substitutional Sn on the Si site at the Si-terminated CoSi$_{2}$(111)/Ru(0001) coincidence interface, one solute atom per 0.86 nm², matched at 7:13 surface cells, rotated by 5.2°, Ru strained by 2% and 2% / r²SCAN (remark: not checked against measurements; an idealized interface, with no sites tried inside the Ru; the conductor would break within itself first) / surface segregation energy of a substitutional solute from bulk CoSi$_{2}$ onto the CoSi$_{2}$ fracture surface (< 0 when bound): -1.85 eV